Computed values

Crystal	Symmetry	Theory	Remark	Result
PGaO2S	P4mm	MGGAC	-	hole mass (harmonic mean over directions) 0.561 m_e
Mg2Zn3Se4Te	R3m	HLE17	-	hole mass (harmonic mean over directions) 0.562 m_e
Pb3Bi2S6	R-3m	r2SCAN+rVV10	-	hole mass (harmonic mean over directions) 2.807 m_e
La2S2Se	Immm	optB88-vdW	doubtful	hole mass (harmonic mean over directions) 0.922 m_e
BeZnSi2P4	I-4	HSE06	-	hole mass (harmonic mean over directions) 0.306 m_e
Ba2CaPbSe4	P2/m	r²SCAN	doubtful	hole mass (harmonic mean over directions) 0.617 m_e
Y3CuO6	P-1	LDA	doubtful	hole mass (harmonic mean over directions) 1.345 m_e
Ba3As5PN8O6	P1	GGA-PBEsol	doubtful: the cell isn't fully relaxed	hole mass (harmonic mean over directions) 2.091 m_e; shear modulus (Hill average) 37.93 GPa; Young's modulus (Hill average) 96.91 GPa; highest zone-centre vibration of the computed cell 1067 cm⁻¹; energy of mixing from Ba3P6N8O6 and Ba3As6N8O6 in the P-3 structure -0.064 meV/atom; Poisson's ratio (Hill average) 0.277
ordered Ga0.75Al0.25Sb0.25As0.75	Amm2	GGA-PBEsol	doubtful: the gap is so narrow that the bands may be inverted	hole mass (harmonic mean over directions) 0.066 m_e
Ag2CdSiS4	I-42m	MVS	-	hole mass (harmonic mean over directions) 1.079 m_e
YAgSe2	C2/m	GGA-PBEsol	-	hole mass (harmonic mean over directions) 0.324 m_e; shear modulus (Hill average) 19.93 GPa; Young's modulus (Hill average) 52.44 GPa; highest zone-centre vibration of the computed cell 201.7 cm⁻¹; Poisson's ratio (Hill average) 0.316; longitudinal speed of sound in a polycrystal 3.530 km/s
AgHg2InSeS3	Cm	HISS+SOC	-	hole mass (harmonic mean over directions) 0.346 m_e; energy of mixing from AgHg2InS4 and AgHg2InSe4 in the Cm structure 4.669 meV/atom
BeCdGe2P4	I-4	GGA-PBEsol	-	hole mass (harmonic mean over directions) 0.224 m_e; shear modulus (Hill average) 48.02 GPa; Young's modulus (Hill average) 120.2 GPa; highest zone-centre vibration of the computed cell 534.8 cm⁻¹; energy of mixing from CdGeP2 and BeGeP2 in the I-42d structure 37.58 meV/atom; Poisson's ratio (Hill average) 0.251
ordered BaO4I0.5Br1.5	C2	r²SCAN	-	hole mass (harmonic mean over directions) 1.731 m_e; highest zone-centre vibration of the computed cell 743.2 cm⁻¹
ordered MgAgGaSe1.5S1.5	P1	r2SCAN+D3(BJ)	-	hole mass (harmonic mean over directions) 0.985 m_e; energy of mixing from MgAgGaSe3 and MgAgGaS3 in the Cm structure 4.263 meV/atom
TlLiCu2Br4	I222	LDA	-	hole mass (harmonic mean over directions) 1.383 m_e